DFT results

According to r²SCAN+rVV10, GeTe (space group P6₃/mmc) has a density of states within about 0.2 eV of the Fermi level of 0.174 states/eV per atom and a mean Fermi velocity of 6.192 10⁵ m/s. According to HSE06, Pt₃Ga₂ (space group P3̄m1) has a density of states within about 0.2 eV of the Fermi level of 0.332 states/eV per atom. At the r2SCAN level, Ag₅Al₄ (space group Immm) (biaxially strained by +2.4% in the (010) plane) shows a density of states within about 0.2 eV of the Fermi level of 0.336 states/eV per atom, an energy relative to the unstrained cell of 3.897 meV/atom and a mean in-plane stress, positive in tension of 1.851 GPa. According to HSE06, Pt2TaS6 (space group C2/m) has a density of states within about 0.2 eV of the Fermi level of 0.385 states/eV per atom.